Calculated properties

ordered In0.25Ga0.75As0.5Sb0.5 (No. 156), +2.4% biaxial strain parallel to (0001) by PET-MAD-S 1.6 (machine-learned potential) -> energy relative to the unstrained cell 10.55 meV/atom, mean in-plane stress, positive in tension 2.499 GPa
ordered Mg0.25Zn0.75O (No. 156), -1.2% biaxial strain parallel to (0001) by DFT-PBE -> energy relative to the unstrained cell 2.503 meV/atom, mean in-plane stress, positive in tension -2.586 GPa
Co5Cu3 (No. 42), -0.5% biaxial strain parallel to (010) by SevenNet-0 (machine-learned potential) -> energy relative to the unstrained cell 0.495 meV/atom, mean in-plane stress, positive in tension -1.382 GPa
ordered Mg0.5Hg0.5I2 (No. 115), +1.5% biaxial strain parallel to (001) by PBE+D3(BJ) -> energy relative to the unstrained cell 1.087 meV/atom, mean in-plane stress, positive in tension 0.289 GPa
rock-salt YN (Fm-3m), +1.6% uniaxial strain along [110] by DFT-PBEsol -> energy relative to the unstrained cell 3.277 meV/atom, uniaxial stress, positive in tension 4.761 GPa
cubic perovskite barium metatitanate, uniaxial strain ε = -1% along [111] by rigid-ion Morse (force field) -> energy relative to the unstrained cell 1.255 meV/atom, uniaxial stress, positive in tension -3.138 GPa
TaNbC (No. 156), +1.5% biaxial strain parallel to (11-20) by SevenNet-l3i5 (machine-learned potential) -> energy relative to the unstrained cell 8.144 meV/atom, mean in-plane stress, positive in tension 6.027 GPa
ordered Ga0.5Al0.5P (No. 8), +0.8% biaxial strain parallel to (001) by DFT-PBE -> energy relative to the unstrained cell 1.334 meV/atom, mean in-plane stress, positive in tension 1.203 GPa
Ba2PbTiO6 (No. 25), uniaxial strain ε = -3.6% along [100] by PET-OMAD-S (machine-learned potential) -> energy relative to the unstrained cell 9.789 meV/atom, uniaxial stress, positive in tension -5.145 GPa
CuPt-ordered InP0.5As0.5, uniaxial strain ε = -0.5% along [0001] by GFN1-xTB (tight binding) -> energy relative to the unstrained cell 0.145 meV/atom, uniaxial stress, positive in tension -0.337 GPa
ordered Sn0.5Ge0.5Te (No. 166), +2% biaxial strain parallel to (11-20) by DFT-PBEsol -> energy relative to the unstrained cell 7.473 meV/atom, mean in-plane stress, positive in tension 2.028 GPa
HfZrNbN3 (P3m1), +0.5% biaxial strain in the (0001) plane by PET-OMat-S (machine-learned potential) -> energy relative to the unstrained cell 0.621 meV/atom, mean in-plane stress, positive in tension 1.745 GPa
PtNi3Si4 (No. 4), uniaxial strain ε = +4.5% along [001] by DFT-PBE (remark: doubtful) -> energy relative to the unstrained cell 8.491 meV/atom
WMoSe4 (P-6m2), +1.5% biaxial strain in the (0001) plane by PBE+D3(BJ) -> energy relative to the unstrained cell 5.770 meV/atom, mean in-plane stress, positive in tension 3.234 GPa
pyrite-type magnesium dioxide, +1% biaxial strain parallel to (110) by LAK -> energy relative to the unstrained cell 1.545 meV/atom, mean in-plane stress, positive in tension 3.036 GPa
CuAu-ordered Ga0.5Al0.5N, -1% biaxial strain parallel to (110) by DFT-PBE -> energy relative to the unstrained cell 1.926 meV/atom, mean in-plane stress, positive in tension -2.724 GPa